When the reaction O-[C3H9Si]* + Mo(NMe2)4 → O-Mo(NMe2)3* + [C3H9Si]NMe2 (Mo(NMe2)4 = tetrakis(dimethylamido)molybdenum) at a full inhibitor layer of (dimethylamino)trimethylsilane (bound by SiMe3(NMe2) + H* → SiC3H9* + C2H7N; 2.8 per nm²), less one molecule per cell, on amorphous SiO$_2$ with 4.1 OH/nm² (1.45 nm² surface unit cell) is calculated with optB88-vdW//r2SCAN+rVV10 (remark: not checked against measurements; one patch of a glass that a learned potential made; the slab has a lower form), the reaction energy to the adsorbed products, relative to the separated reactants is 0.92 eV.

We ran ωB97M-V//r2SCAN+rVV10 on the reaction [C2F3O2]* + Mo(CO)6 → [C2F3O2]Mo(CO)5* + CO at a full inhibitor layer of CF3COOH (bound by CF3COOH + OH* → C2O2F3* + H2O; 3.6 per nm²) on amorphous Al$_2$O$_3$ with 7.2 OH/nm² (1.11 nm² surface unit cell) (remark: not checked against measurements; one patch of a glass that a learned potential made; the slab has a lower form) and found that its reaction energy to the adsorbed products, relative to the separated reactants is 0.35 eV.

We ran optB88-vdW//rev-vdW-DF2 on dissociation of adsorbed AlH$_3$(N(CH$_3$)$_3$) into adsorbed AlH$_2$(N(CH$_3$)$_3$) and an adsorbed H atom on the Al/Co-terminated (110) surface of CoAl (remark: this method puts whole depositions too far uphill) and found that its energy change of the surface reaction, each species adsorbed on its own is -0.03 eV.

When the reaction C3H7Cl2Si* + H* → C3H8 + Cl2Si* at a full inhibitor layer of trichloro(propyl)silane (bound by Si(nPr)Cl3 + H* → SiC3H7Cl2* + HCl; 2.5 per nm²) on amorphous HfO$_2$ with 6.7 OH/nm² (1.19 nm² surface unit cell) is calculated with ωB97M-V//r2SCAN+rVV10 (remark: r2SCAN+rVV10 missed its lab check on layers' densities and losses; one patch of a glass that a learned potential made), the ΔE$_{rxn}$ to the adsorbed products is 0.16 eV, the reaction energy with products at infinite separation is 0.64 eV and the gaseous product desorption energy is 0.48 eV.

When the reaction CHNH* → HCN* + H* on Si-terminated ZrSi2(021) (axes c < a < b) is calculated with RPBE//rev-vdW-DF2 (remark: not checked against measurements), the energy change of the surface reaction, each species adsorbed on its own is 0.18 eV.

We ran r2SCAN+rVV10//rev-vdW-DF2 on the reaction Ti(N(CH3)2)* → Ti(CH3NCH2)* + H* on Al-terminated Al3Ti(110) (remark: this method puts whole depositions too far uphill; the program warned about an electronic state) and found that its energy change of the surface reaction, each species adsorbed on its own is 0.14 eV.

When the reaction Ru(tmm)(CO)3 → Ru(tmm)(CO)2* + CO* (Ru(tmm)(CO)3 = tricarbonyl(trimethylenemethane)ruthenium) at a full inhibitor layer of 3-hexyne (bound by hexyne → C6H9* + ½ H2; 3.4 per nm²) on clean (0001) facet of Co (1.47 nm² surface unit cell) is calculated with rev-vdW-DF2//r2SCAN+rVV10 (remark: not checked against measurements), the reaction energy to the adsorbed products, relative to the separated reactants is -0.20 eV.

When the reaction Si-H* + Hf(MeCp)2Me(OMe) → Si-OMe* + HfH(MeCp)2Me (Hf(MeCp)2Me(OMe) = methoxo(methyl)bis(methylcyclopentadienyl)hafnium) on dimerized Si(100)-(2×1) surface saturated with one H atom per dimer atom (1.18 nm² surface unit cell) is calculated with rev-vdW-DF2//r2SCAN+rVV10 (remark: not checked against measurements), the net reaction energy with reactants and products at infinite separation is 0.67 eV.

When the reaction OH* → O* + H* (ligand's decomposition on a metal; following H2O → OH* + H) on unpassivated Mo(110) surface (surface cell area 1.12 nm²) is calculated with r2SCAN+rVV10 (remark: not checked against measurements), the reaction energy is -1.11 eV and the reaction energy into the product at the optimal site identified is -1.17 eV.

We ran RPBE//rev-vdW-DF2 on the elementary step PH$_2$* → PH* + H* on the Si-terminated (011) surface of PtSi (axes b < a < c) (remark: not checked against measurements) and found that its energy change of the surface reaction, each species adsorbed on its own is -0.10 eV.

We ran RPBE//rev-vdW-DF2 on the reaction Mo(OH)Cl4* → MoCl4* + OH* on Si-terminated hexagonal MoSi2(10-11) (remark: this method puts whole depositions too far uphill; the surface itself rearranges) and found that its energy change of the surface reaction, each species adsorbed on its own is -0.22 eV.

We ran rev-vdW-DF2//r2SCAN+rVV10 on the etch step (*Si)2(*SiH)GeH + HCl(g) → (*Si)(*SiH)GeHCl + *SiH (HCl breaking the Ge-Si back bond) on Si0.5Ge0.5(100)-(2×1), with one H on each dimer atom (at a site where one Ge atom starts bonded to H at 1.54, Si at 2.40, Si at 2.41, Si at 2.44 Å, 1.22 nm² cell) (remark: not checked against measurements; one random arrangement of the alloy; other bonds change too) and found that its reaction energy relative to the separated reactants is 1.43 eV.

We ran rev-vdW-DF2 on the reaction HBr* + O* → OH* + Br* on Si-terminated Mo5Si3(110) (remark: not checked against measurements) and found that its energy change of the surface reaction, each species adsorbed on its own is -1.30 eV.

We ran r2SCAN+rVV10//rev-vdW-DF2 on the reaction SiF2CH3* → SiFCH3* + F* on Si-terminated tetragonal WSi2(112) (remark: not checked against measurements) and found that its energy change of the surface reaction, each species adsorbed on its own is -0.28 eV.

When AlHF* → AlF* + H* on Ir(111) is calculated with optB88-vdW//rev-vdW-DF2 (remark: this method puts whole depositions too far uphill; a bond is so stretched that an adsorbate may be little more than its pieces), the energy change of the surface reaction, each species adsorbed on its own is 0.07 eV.

We ran optB88-vdW//rev-vdW-DF2 on the elementary step Si$_3$H$_8$* → SiH$_3$SiHSiH$_3$* + H* on NiSi(111) (Ni/Si termination, Si precoverage 2.6 nm⁻²) (1.16 nm² surface supercell) (remark: not checked against measurements) and found that its energy change of the surface reaction, each species adsorbed on its own is -0.81 eV.

When cleavage of SiH$_2$CH$_3$* into CH$_3$* and SiH$_2$* on MnP-type RhSi(011) terminated by Si (axis convention b < a < c) is calculated with r2SCAN+rVV10//rev-vdW-DF2 (remark: not checked against measurements), the energy change of the surface reaction, each species adsorbed on its own is -0.10 eV.

When the reaction B-C + HF → B-F + H-C of one molecule with one B-C bond in a-SiBCN containing 8 at.% H (Si$_{28}$B$_{24}$N$_{54}$C$_8$H$_{10}$ cell) (for a single 1.59 Å bond selected for its low transition-state energy, attacked B coordinated by 2 N and 1 C, leaving C by 3 B and 1 Si at 99°, 116° and 126° to that bond) is calculated with rev-vdW-DF2 on r2SCAN+rVV10 geometries (remark: the same calculation in r2SCAN+rVV10 missed its lab check on reaction energies; the glass is a bond-switching model; this glass's gap and easiest reactions may be those of defects), the energy change on reaction, starting from the free gas and the gas-free glass (negative when favoured) is -1.77 eV.

We ran optB88-vdW//r2SCAN+rVV10 on the reaction SiH2I2 → SiH2I* + I* at a full inhibitor layer of aniline (bound by aniline → C6H6N* + ½ H2; 4.5 per nm²), less one molecule per cell, on bare TiN(100) (1.78 nm² cell) (remark: not checked against measurements) and found that its reaction energy to the adsorbed products, relative to the separated reactants is -0.83 eV.

We ran r2SCAN+rVV10 on the reaction [C2H3N3]* + Ru(tmm)(CO)3 → [C2H3N3]Ru(tmm)(CO)2* + CO (Ru(tmm)(CO)3 = tricarbonyl(trimethylenemethane)ruthenium) at a full inhibitor layer of 1,2,4-triazole (bound by triazole → C2H3N3*; 3.8 per nm²), less one molecule per cell, on clean (0001) facet of Ru (1.57 nm² surface unit cell) (remark: not checked against measurements) and found that its reaction energy to the adsorbed products, relative to the separated reactants is -3.50 eV.

We ran rev-vdW-DF2 on the reaction CH2CNH* → CH2CN* + H* on Si-terminated TaSi2(10-12) (remark: not checked against measurements) and found that its energy change of the surface reaction, each species adsorbed on its own is 0.20 eV.

We ran rev-vdW-DF2 on the reaction Al(CH3CH(CH2)CH3)(acac)* → Al(acac)* + CH3CH(CH2)CH3* on Al-terminated θ-CuAl2(001) (acac: acetylacetonate) (remark: this method puts whole depositions too far uphill; the surface itself rearranges) and found that its energy change of the surface reaction, each species adsorbed on its own is 0.78 eV.

When the reaction Ta-N + HF → Ta-F + H-N of one molecule with one Ta-N bond in a-Ta$_3$N$_5$ (for a single typical 2.16 Å bond, target Ta 7-fold coordinated by N, leaving N 4-fold by Ta at 101°, 102° and 138° to the bond) is calculated with r2SCAN+rVV10 (remark: this method missed its lab check on reaction energies; a learned potential made the glass; other bonds change too; the search is unsure in glasses with a metal; the molecule falls apart with no barrier; the search may have missed a lower form), the energy change on reaction, starting from the free gas and the gas-free glass (negative when favoured) is 0.45 eV.

We ran RPBE//rev-vdW-DF2 on SiH$_3$SiHSiH$_3$ dissociation into SiH$_3$SiH and SiH$_3$ on the Ni-terminated (100) surface of δ-Ni$_2$Si (lattice axes b < a < c) (remark: not checked against measurements; a bond is so stretched that an adsorbate may be little more than its pieces) and found that its energy change of the surface reaction, each species adsorbed on its own is -0.28 eV.

We ran r2SCAN+rVV10//rev-vdW-DF2 on CH$_3$CNCH$_3$* → CH$_3$NCCH$_2$* + H* on Cu(111) (remark: not checked against measurements) and found that its energy change of the surface reaction, each species adsorbed on its own is 0.63 eV.

We ran r2SCAN+rVV10 on the reaction Si-C + HF → Si-F + H-C of one molecule with one Si-C bond in a-SiOCN containing 11 at.% H (Si$_{40}$O$_{40}$N$_{18}$C$_{10}$H$_{14}$ cell) (at one 1.98 Å Si–C linkage selected for a low-energy final state, target Si bonded to 3 O and 1 C, leaving C to 2 H and 2 Si, with Si–C–X angles of 101°, 102° and 140°) (remark: this method missed its lab check on reaction energies; the glass is a bond-switching model) and found that its energy change on reaction, starting from the free gas and the gas-free glass (negative when favoured) is -3.55 eV.

When the formation of AlH* and N(CH$_3$)$_3$* from AlH(N(CH$_3$)$_3$)* on the (111)-oriented Pt surface is calculated with optB88-vdW//rev-vdW-DF2 (remark: this method puts whole depositions too far uphill; a pose with a barely broken bond is lower), the energy change of the surface reaction, each species adsorbed on its own is -0.13 eV.

When Ni(tmeda)Cl$_2$* + AlI$_3$* → Ni(tmeda)Cl* + AlClI$_3$* on the Al/Ni-terminated NiAl(110) surface (tmeda: tetramethylethylenediamine) is calculated with RPBE//rev-vdW-DF2 (remark: this method puts whole depositions too far uphill; an adsorbate has partly split), the energy change of the surface reaction, each species adsorbed on its own is -0.88 eV.

When the bond-breaking step that turns adsorbed OSiO into adsorbed SiO plus oxygen adatom on Al/Sc-terminated Al$_3$Sc(111) is calculated with RPBE//rev-vdW-DF2 (remark: not checked against measurements), the energy change of the surface reaction, each species adsorbed on its own is -0.25 eV.

We ran optB88-vdW//rev-vdW-DF2 on the reaction AlH3Cl* → AlH3* + Cl* on Al/Ir-terminated IrAl(110) (remark: this method puts whole depositions too far uphill; a bond is so stretched that an adsorbate may be little more than its pieces) and found that its energy change of the surface reaction, each species adsorbed on its own is 0.49 eV.

We ran r2SCAN+rVV10//rev-vdW-DF2 on the reaction H2O* + O* → 2 OH* on Ru/Si-terminated CsCl-type RuSi(110) (remark: not checked against measurements) and found that its energy change of the surface reaction, each species adsorbed on its own is 0.05 eV.

When the formation of MoCl$_3$* and Cl* from MoCl$_4$* on the Mo/N-terminated β-Mo$_2$N(001) slab is calculated with optB88-vdW//rev-vdW-DF2 (remark: this method puts whole depositions too far uphill), the energy change of the surface reaction, each species adsorbed on its own is 0.29 eV.